First-principles data

tricalcium aluminate (I4/mmm, tetragonal); HSE06 (on a learned potential's structures, which DFT didn't relax again where its forces were small, with any size correction from that potential's own relaxations, and in HSE06's lattice) (remark: here with no correction for the supercell's size); V_O hopping barrier E_mig for the easiest percolating pathway at the HSE06 level: 0.35 eV
BaLu₂O₄ (Pnma, orthorhombic); a search for hops corrected in HSE06 (with a learned potential, which alone relaxed some or all structures) (remark: here with no correction for the supercell's size); V_O hopping barrier E_mig for the easiest percolating pathway at the HSE06 level: 0.56 eV
rutile tin dioxide; HSE06 (on a learned potential's structures, which DFT didn't relax again where its forces were small, with any size correction from that potential's own relaxations, and in HSE06's lattice); V_O hopping barrier E_mig for the easiest percolating pathway at the HSE06 level: 1.43 eV
BaNb2O6 (Pbam), ion: O, by: vacancy, directions: 1; a search for hops corrected in HSE06 (with a learned potential, which alone relaxed some or all structures) (remark: here with no correction for the supercell's size); V_O hopping barrier E_mig for the easiest percolating pathway at the HSE06 level: 0.51 eV
Sc6ReO12 (R-3); a search for hops corrected in HSE06 (with a learned potential, which alone relaxed some or all structures) (remark: here with no correction for the supercell's size); V_O hopping barrier E_mig for the easiest percolating pathway at the HSE06 level: 0.97 eV
rutile titanium dioxide; HSE06 (on a learned potential's structures, which DFT didn't relax again where its forces were small, with any size correction from that potential's own relaxations, and in HSE06's lattice); V_O hopping barrier E_mig for the easiest percolating pathway at the HSE06 level: 1.12 eV
perovskite lanthanum scandate; a search for hops corrected in HSE06 (with a learned potential, which alone relaxed some or all structures); V_O hopping barrier E_mig for the easiest percolating pathway at the HSE06 level: 0.52 eV
ilmenite-type ZnTiO3 (R-3); HSE06 (on a learned potential's structures, which DFT didn't relax again where its forces were small, with any size correction from that potential's own relaxations, and in HSE06's lattice) (remark: here with no correction for the supercell's size); V_O hopping barrier E_mig for the easiest percolating pathway at the HSE06 level: 0.73 eV
scheelite zirconium germanate; HSE06 (on a learned potential's structures, which DFT didn't relax again where its forces were small, with any size correction from that potential's own relaxations, and in HSE06's lattice); V_O hopping barrier E_mig for the easiest percolating pathway at the HSE06 level: 1.32 eV
wolframite-type nickel molybdate (P2/c, monoclinic); HSE06 (on a learned potential's structures, which DFT didn't relax again where its forces were small, with any size correction from that potential's own relaxations, and in HSE06's lattice) (remark: here with no correction for the supercell's size); V_O hopping barrier E_mig for the easiest percolating pathway at the HSE06 level: 1.02 eV
monoclinic CuMnO₂, ion: O, by: vacancy, directions: 1; a search for hops corrected in HSE06 (with a learned potential, which alone relaxed some or all structures); V_O hopping barrier E_mig for the easiest percolating pathway at the HSE06 level: 0.78 eV
HfO₃Sn (R3̄, rhombohedral); a search for hops corrected in HSE06 (with a learned potential, which alone relaxed some or all structures) (remark: here with no correction for the supercell's size); V_O hopping barrier E_mig for the easiest percolating pathway at the HSE06 level: 0.71 eV
V6O13 (C2/m); HSE06 (on a learned potential's structures, which DFT didn't relax again where its forces were small, with any size correction from that potential's own relaxations, and in HSE06's lattice) (remark: here with no correction for the supercell's size); V_O hopping barrier E_mig for the easiest percolating pathway at the HSE06 level: 0.86 eV
MnNbO₆Ta (P2₁2₁2, orthorhombic); HSE06 (on a learned potential's structures, which DFT didn't relax again where its forces were small, with any size correction from that potential's own relaxations, and in HSE06's lattice) (remark: here with no correction for the supercell's size); V_O hopping barrier E_mig for the easiest percolating pathway at the HSE06 level: 1.19 eV
Ba3Zr2O7 (I4/mmm), ion: O, by: vacancy, directions: 1; a search for hops corrected in HSE06 (with a learned potential, which alone relaxed some or all structures) (remark: here with no correction for the supercell's size); V_O hopping barrier E_mig for the easiest percolating pathway at the HSE06 level: 0.68 eV
orthorhombic calcium titanate; HSE06 (on a learned potential's structures, which DFT didn't relax again where its forces were small, with any size correction from that potential's own relaxations, and in HSE06's lattice) (remark: here with no correction for the supercell's size); V_O hopping barrier E_mig for the easiest percolating pathway at the HSE06 level: 0.35 eV
orthorhombic strontium bismuth niobate; HSE06 (on a learned potential's structures, which DFT didn't relax again where its forces were small, with any size correction from that potential's own relaxations, and in HSE06's lattice) (remark: here with no correction for the supercell's size); V_O hopping barrier E_mig for the easiest percolating pathway at the HSE06 level: 0.51 eV
Gd3CuO6 (P-1); HSE06 (on a learned potential's structures, which DFT didn't relax again where its forces were small, with any size correction from that potential's own relaxations, and in HSE06's lattice) (remark: here with no correction for the supercell's size); V_O hopping barrier E_mig for the easiest percolating pathway at the HSE06 level: 1.20 eV
Gd6WO12 (R-3); a search for hops corrected in HSE06 (with a learned potential, which alone relaxed some or all structures) (remark: here with no correction for the supercell's size); V_O hopping barrier E_mig for the easiest percolating pathway at the HSE06 level: 0.98 eV
MgO₅Sn₂ (Cmcm, orthorhombic); HSE06 (on a learned potential's structures, which DFT didn't relax again where its forces were small, with any size correction from that potential's own relaxations, and in HSE06's lattice) (remark: here with no correction for the supercell's size); V_O hopping barrier E_mig for the easiest percolating pathway at the HSE06 level: 0.63 eV
orthorhombic copper niobate; a search for hops corrected in HSE06 (with a learned potential, which alone relaxed some or all structures) (remark: here with no correction for the supercell's size); V_O hopping barrier E_mig for the easiest percolating pathway at the HSE06 level: 1.30 eV
barium metatantalate (Pbam, orthorhombic), ion: O, by: vacancy, directions: 1; a search for hops corrected in HSE06 (with a learned potential, which alone relaxed some or all structures) (remark: here with no correction for the supercell's size); V_O hopping barrier E_mig for the easiest percolating pathway at the HSE06 level: 0.79 eV
Ba5Ta4O15 (P-3m1); HSE06 (on a learned potential's structures, which DFT didn't relax again where its forces were small, with any size correction from that potential's own relaxations, and in HSE06's lattice) (remark: here with no correction for the supercell's size); V_O hopping barrier E_mig for the easiest percolating pathway at the HSE06 level: 1.39 eV
cubic barium stannate; HSE06 (on a learned potential's structures, which DFT didn't relax again where its forces were small, with any size correction from that potential's own relaxations, and in HSE06's lattice); V_O hopping barrier E_mig for the easiest percolating pathway at the HSE06 level: 0.83 eV